Computed values

- tetragonal AlCu3Ca2Si4 [P-4m2, #115]: r2SCAN meta-GGA reflectivity at 450 nm 46 %, reflectivity at 550 nm 47 %, reflectivity at 633 nm 44 %, reflectivity at 650 nm 43 %
- orthorhombic Au3RuNb10Ta2 [Pmmm, #47]: r2SCAN meta-GGA reflectivity at 450 nm 66 %, reflectivity at 550 nm 66 %, reflectivity at 633 nm 66 %, reflectivity at 650 nm 66 %
- orthorhombic Co3Fe [Immm, #71]: r2SCAN meta-GGA reflectivity at 450 nm 52 %, reflectivity at 550 nm 51 %, reflectivity at 633 nm 50 %, reflectivity at 650 nm 51 %
- rhombohedral GaIn2Ag4Ca [R-3m, #166]: r2SCAN meta-GGA reflectivity at 450 nm 74 %, reflectivity at 550 nm 70 %, reflectivity at 633 nm 70 %, reflectivity at 650 nm 71 %
- orthorhombic In6PdRh5 [Cmmm, #65]: r2SCAN meta-GGA reflectivity at 450 nm 38 %, reflectivity at 550 nm 46 %, reflectivity at 633 nm 49 %, reflectivity at 650 nm 49 %
- monoclinic Rh2Ca8Sr [C2/m, #12]: r2SCAN meta-GGA reflectivity at 450 nm 49 %, reflectivity at 550 nm 53 %, reflectivity at 633 nm 57 %, reflectivity at 650 nm 59 %
- YNi4Sn12 [Im-3]: r2SCAN meta-GGA reflectivity at 450 nm 66 %, reflectivity at 550 nm 67 %, reflectivity at 633 nm 69 %, reflectivity at 650 nm 69 %
- orthorhombic Sn3Sr2Ge [Imm2, #44]: r2SCAN meta-GGA reflectivity at 450 nm 49 %, reflectivity at 550 nm 47 %, reflectivity at 633 nm 40 %, reflectivity at 650 nm 39 %
- rhombohedral ZnPt6Ba2P [R-3m, #166]: r2SCAN meta-GGA reflectivity at 450 nm 51 %, reflectivity at 550 nm 48 %, reflectivity at 633 nm 48 %, reflectivity at 650 nm 48 %
- tetragonal Cu4Mg [I4/m, #87]: r2SCAN meta-GGA reflectivity at 450 nm 49 %, reflectivity at 550 nm 69 %, reflectivity at 633 nm 87 %, reflectivity at 650 nm 89 %
- tetragonal Ni7AsP2 [I4/mmm, #139]: r2SCAN meta-GGA reflectivity at 450 nm 47 %, reflectivity at 550 nm 53 %, reflectivity at 633 nm 56 %, reflectivity at 650 nm 56 %
- tetragonal In2PtRh [P4/mmm, #123]: r2SCAN meta-GGA reflectivity at 450 nm 41 %, reflectivity at 550 nm 49 %, reflectivity at 633 nm 48 %, reflectivity at 650 nm 50 %
- tetragonal PtPd2Ni [P4/mmm, #123]: r2SCAN meta-GGA reflectivity at 450 nm 64 %, reflectivity at 550 nm 70 %, reflectivity at 633 nm 74 %, reflectivity at 650 nm 75 %
- tetragonal AgPdHf [P4/nmm, #129]: r2SCAN meta-GGA reflectivity at 450 nm 45 %, reflectivity at 550 nm 44 %, reflectivity at 633 nm 43 %, reflectivity at 650 nm 43 %
- ZrNiSi [P21/m]: r2SCAN meta-GGA reflectivity at 450 nm 48 %, reflectivity at 550 nm 49 %, reflectivity at 633 nm 52 %, reflectivity at 650 nm 52 %
- rhombohedral AlIr3La2 [R-3m, #166]: r2SCAN meta-GGA reflectivity at 450 nm 52 %, reflectivity at 550 nm 53 %, reflectivity at 633 nm 55 %, reflectivity at 650 nm 55 %